Calculated properties

Calculations on Zr impurity in OsAl [Pm-3m, #221] (chemical potentials bounded by the elemental phases or spontaneous vacancy formation, competing compounds not considered) with PBEsol on r²SCAN geometries (remark: the same calculation in r2SCAN missed its lab check; this route is in doubt) yield an equilibrium E$_a$ for Os-vacancy-assisted diffusion from the ground-state site, Os-rich of 5.33 eV, an equilibrium activation energy for diffusion by the Al vacancy mechanism, relative to its most stable site (Os-rich limit) of 6.10 eV, an equilibrium activation energy for diffusion by the Os vacancy mechanism, relative to its most stable site (Al-rich limit) of 3.63 eV and an equilibrium E$_a$ for Al-vacancy-assisted diffusion from the ground-state site, Al-rich of 7.22 eV.